Calculated properties

ordered In0.5Al0.5N (P3m1), neutral N_{i}, 36 atoms per supercell / WC / calculated largest energy gap near the Fermi level 0.500 eV / calculated ε(lowest unoccupied) − ε(highest occupied) 0.500 eV; vs lab value: In0.5Al0.5N (alloy, wurtzite, P63mc): optical gap 2.56 eV (film, sputtered on sapphire, degenerate n-type 10^20-10^21 cm-3, Burstein-Moss shifted)